First-principles data

Compound	Space group	Functional	Density of electronic states g(E) within roughly 0.4 eV on either side of the Fermi level [states/eV per atom]
TiTa3NbC4	Cm	HISS+SOC	0.257